Computed values

MS2 run on Au-Ni-Sn compound AuNi2Sn3 [P6_3/mmc] finished: electronic DOS in a window of about ±0.4 eV centered on the Fermi energy = 0.429 states/eV per atom
PBEsol run on indium [Immm] finished: electronic DOS in a window of about ±0.4 eV centered on the Fermi energy = 0.453 states/eV per atom
optB88-vdW run on V-W-Pd compound V5W3Pd4 [I4mm], I4mm chemical order, 67% hetero-pairs finished: electronic DOS in a window of about ±0.4 eV centered on the Fermi energy = 0.856 states/eV per atom
PBEsol run on V2W4C3N3 [P3m1] finished: electronic DOS in a window of about ±0.4 eV centered on the Fermi energy = 0.306 states/eV per atom, VRH shear modulus G = 249.9 GPa, VRH-averaged elastic modulus E = 613.4 GPa, elastic tensor component C11 = 689.7 GPa, elastic tensor component C12 = 203.1 GPa, elastic tensor component C13 = 186.8 GPa
TM run on NbSn3S2Se6 [P2/m] finished: electronic DOS in a window of about ±0.4 eV centered on the Fermi energy = 0.254 states/eV per atom
LDA run on GaBi5 [C2/c], at 6 GPa finished: electronic DOS in a window of about ±0.4 eV centered on the Fermi energy = 0.516 states/eV per atom
r²SCAN run on Mg-Fe-Ir compound MgFeIr [Imma], up-up-down-down magnetic structure finished: electronic DOS in a window of about ±0.4 eV centered on the Fermi energy = 0.755 states/eV per atom, largest local magnetic moment (spin contribution) = 2.822 μB
vdW-DF2 run on Ni4Au2CuAgPb8 [C2/m], at 2 GPa finished: electronic DOS in a window of about ±0.4 eV centered on the Fermi energy = 0.554 states/eV per atom
N12 run on Zr-Fe-Co compound Zr2Fe3Co [P6_3/mmc], lattice fixed to that of Nb2Fe3Co finished: electronic DOS in a window of about ±0.4 eV centered on the Fermi energy = 1.181 states/eV per atom, spin polarization around the Fermi energy = -1.19 %, largest local magnetic moment (spin contribution) = 0.665 μB
PBEsol run on Nb6Zn7 [R-3m] finished: electronic DOS in a window of about ±0.4 eV centered on the Fermi energy = 0.664 states/eV per atom
MS1 run on Ti4S2Se5Te [P3m1] finished: electronic DOS in a window of about ±0.4 eV centered on the Fermi energy = 0.318 states/eV per atom
PBEsol run on palladium platinum germanide Pd3Pt3Ge8 [P2/m] finished: electronic DOS in a window of about ±0.4 eV centered on the Fermi energy = 0.352 states/eV per atom